[r²SCAN+rVV10] Pt5Ni2Si in Pbam: near-Fermi-level density of states (DOS, window half-width ≈ 0.4 eV) = 0.713 states/eV per atom, spin polarisation near the Fermi level = -44.69 %, largest local magnetic moment (spin contribution) = 0.989 μB
[hybrid DFT (HSE06)] LiRuBi2O6 in P21/c, monoclinic (remark: not the ground state): calculated max. energy gap near EF = 1.103 eV, calculated energy separation between the highest filled and lowest empty states = 1.103 eV, largest local magnetic moment (spin contribution) = 1.754 μB
[DFT (r2SCAN)] VNbO4 in Pmma, neutral Nb vacancy, 24-atom cell (remark: doubtful: the average over energy may be far from the value at the Fermi level itself, and can even change the other way): near-Fermi-level density of states (DOS, window half-width ≈ 0.4 eV) = 0.124 states/eV per atom
[DFT (r2SCAN)] Ni8CuAu in C2/m, monoclinic: E_form = 0.07 eV per atom
[WC] Y3Ir2RhZn3 in P-62m, hexagonal, Pd dopant on an Ir site (PdIr), 25% Pd: near-Fermi-level density of states (DOS, window half-width ≈ 0.4 eV) = 0.539 states/eV per atom
[WC] Mg5Se4Te in I-4m2, tetragonal: calculated Eg = 1.90 eV
[DFT (r2SCAN)] Ag3GeS4 in I-42m, neutral Ge vacancy, 32-atom cell: average outward breathing displacement of the defect's nearest neighbours = -0.246 Å, largest displacement magnitude among host-lattice atoms = 0.276 Å
[hybrid DFT (HSE06)] TiV2Mo in Fm-3m, (110) surface, 8.6 Å film: near-Fermi-level density of states (DOS, window half-width ≈ 0.2 eV) = 1.143 states/eV per atom
[hybrid DFT (HSE06)] Cd3Hg4STe6 in Cm, Li substituting for Hg (site 4 of 4), 12.5% Li: calculated max. energy gap near EF = 0.744 eV, calculated energy separation between the highest filled and lowest empty states = 0.000 eV
[DFT (r2SCAN)] Hf2Ta2C3N in Pmmm, orthorhombic, neutral C interstitial (C_i), 32-atom cell: near-Fermi-level density of states (DOS, window half-width ≈ 0.4 eV) = 0.211 states/eV per atom
[DFT (r2SCAN)] ZrIrGa5 in P4/mmm, tetragonal, neutral Ir-on-Ga antisite defect (IrGa) (11-fold site), 28-atom cell: near-Fermi-level density of states (DOS, window half-width ≈ 0.4 eV) = 0.318 states/eV per atom
[DFT (r2SCAN)] Y5Rh2Pt in Fmmm, orthorhombic, neutral Y monovacancy (VY) (4-fold site), 32-atom cell: near-Fermi-level density of states (DOS, window half-width ≈ 0.4 eV) = 0.763 states/eV per atom
[DFT-PBEsol] ThPtAl in P-62m, hexagonal: E_form = -1.07 eV per atom
[DFT-PBEsol] Sc4FeAl3 in P4/mmm, tetragonal: unit-cell parameter a = 3.206 Å, unit-cell edge length c = 13.77 Å, ρ = 3.714 g/cm^3, nearest-neighbor distance averaged over all atoms = 2.821 Å, smallest interatomic separation = 2.685 Å
[rVV10] UGa3 in Pm-3m, Cd substituting for Ga, 1 in 24: near-Fermi-level density of states (DOS, window half-width ≈ 0.4 eV) = 1.021 states/eV per atom, net spin magnetic moment per cell = 0.000 μB
[DFT (r2SCAN)] Ca4Cu2S3O3 in C2, monoclinic: E_form = -1.92 eV per atom